When a vanadium-on-Ir substitution in IrF3 (#167) is calculated with r²SCAN with HSE06 band edges (remark: further charges may be stable), the unpaired-electron count n_unp at a net charge of 0 is 2 and the unpaired-electron count n_unp at a net charge of -1 is 3.